With r2SCAN + spin-orbit coupling, we obtain for VPd₆Sb in P4/mmm, No. 123 a μ_orb of V (spins ∥ c) of 0.002 μ_B, a μ_orb of Sb (spins ∥ c) of 0.002 μ_B, an orbital moment μ_L of V for spins parallel to the a axis of 0.015 μ_B and an orbital moment μ_L of Sb for spins parallel to the a axis of 0.000 μ_B.
Calculations on GaN(0001̄) with a NbN overlayer with r2SCAN meta-GGA yield an interfacial energy σ of 0.38 J/m².
Calculations on Cr(110) in contact with Nb-ended NbB₂(0001) with r2SCAN+rVV10 (remark: this method failed its lab check) yield a wetting angle θ of 53 deg.
With r2SCAN meta-GGA, we obtain for Y2Au6Ga in P-3m1 an electric field gradient V_zz at Au of -7.31 ×10²¹ V/m², an asymmetry parameter η of the Au EFG tensor of 0.35, an Au NQCC (absolute value) of 96.6 MHz and a highest pure quadrupole resonance frequency of gold of 49.3 MHz.
Calculations on HgSn2Bi2 in P4/mbm with r2SCAN+rVV10 yield an electric field gradient V_zz at Hg of 7.00 ×10²¹ V/m², an asymmetry parameter η of the Hg EFG tensor of 0.00, a Hg NQCC (absolute value) of 65.5 MHz and a highest pure quadrupole resonance frequency of mercury of 32.7 MHz.
Calculations on IrCuGa in P6̄m2, No. 187 with r2SCAN meta-GGA yield an electric field gradient V_zz at Ir of -18.9 ×10²¹ V/m², an asymmetry parameter η of the Ir EFG tensor of 0.00, an Ir NQCC (absolute value) of 372 MHz, a highest pure quadrupole resonance frequency of iridium of 186 MHz and an electric field gradient V_zz at Cu of 0.04 ×10²¹ V/m².
With r2SCAN meta-GGA, we obtain for NiC₂N₄H₂ in Pnnm, No. 58 (at 300 K) a median speed of heat-carrying phonons along the highest-κ direction of 3.4 km/s and a median lifetime of the phonons responsible for heat conduction along the easiest heat-flow direction of 5.7 ps.
With r2SCAN with HSE06 band edges, we obtain for the tin self-interstitial in Ba₂Sn₃O₈ in C2/m, No. 12 (in the growth that favours it most) a midgap formation energy of 0.19 eV.